Simulation summary

With G0W0@ωB97X-D3(BJ)//ωB97X-D3(BJ), we obtain for gaseous SiMe(OEt) (name: ethoxo(methyl)silicon) (remark: not checked against measurements) a binding energy of occupied level 11 (counted from the highest, with levels of like energy grouped) of 20.6 eV, a binding energy of occupied level 12 (counted from the highest, with levels of like energy grouped) of 22.4 eV, a binding energy of occupied level 13 (counted from the highest, with levels of like energy grouped) of 24.3 eV and a binding energy of occupied level 14 (counted from the highest, with levels of like energy grouped) of 31.1 eV.

With G0W0@ωB97X-D3(BJ)//ωB97X-D3(BJ), we obtain for gaseous 2-C4F8 (name: (E)-octafluoro-2-butene) (remark: not checked against measurements) a binding energy of occupied level 11 (counted from the highest, with levels of like energy grouped) of 20.8 eV, a binding energy of occupied level 12 (counted from the highest, with levels of like energy grouped) of 21.0 eV, a binding energy of occupied level 13 (counted from the highest, with levels of like energy grouped) of 21.4 eV, a binding energy of occupied level 14 (counted from the highest, with levels of like energy grouped) of 22.7 eV, a binding energy of occupied level 15 (counted from the highest, with levels of like energy grouped) of 24.1 eV and a binding energy of occupied level 16 (counted from the highest, with levels of like energy grouped) of 25.6 eV.